monoclinic RuMoGe4 (space group No. 11), (0 1 0) surface, d_slab = 3.5 Å / vdW-DF-C09 / vacuum work function: 4.52 eV